{"formula": "β-silicon nitride", "case": "selenium-on-nitrogen substitution, N site, CN = 3 (Si), d_avg = 1.74 Å, M = 0 μB (q = -1), 1 μB (q = -2), metastable at q = -1", "xc": "HISS", "remark": "it has rearranged away from the named sites; one charge is never the lowest (negative U); this method missed its lab check", "transition level above valence band (-1/-2) [eV]": 4.93, "transition level below conduction band (-1/-2) [eV]": 1.69}
{"formula": "clean W(110) surface", "case": "reaction Ru(tmm)(CO)3 → Ru(tmm)(CO)2* + CO* (Ru(tmm)(CO)3 = tricarbonyl(trimethylenemethane)ruthenium) at a full inhibitor layer of butanal (bound by butanal → C4H7O* + ½ H2; 4.0 per nm²), cell footprint 1.48 nm², gas pressure set to 10 Pa", "xc": "transition-state theory on optB88-vdW//r2SCAN+rVV10", "remark": "not checked against measurements; the inhibitors move aside, over an unknown barrier; with estimated vibrations", "Arrhenius activation energy of the reaction from the adsorbed state (250 °C) [eV]": 1.22, "log10 of the rate constant of the reaction from the adsorbed state in s⁻¹ (250 °C)": -1.3, "log10 of the reverse rate constant in s⁻¹ (250 °C)": 3.2, "log10 of the forward rate per site in s⁻¹, ignoring the reverse reaction (250 °C)": -10.6}